{"formula": "BeGa2Se4", "sg": "I-42m", "xc": "DD-RSH-CAM with spin-orbit coupling", "calculated excess of the least direct gap over the band gap by DD-RSH-CAM [eV]": 0.00}